DFT results

- CsAcHfS4 in #11: r²SCAN+rVV10 electric field gradient Vzz at Cs 4.17 ×10²¹ V/m², asymmetry parameter η of the Cs EFG tensor 0.46, magnitude of the Cs quadrupole coupling constant 0.346 MHz, highest-frequency Cs NQR line 0.073 MHz, electric field gradient Vzz at Ac 21.2 ×10²¹ V/m², asymmetry parameter η of the Ac EFG tensor 0.47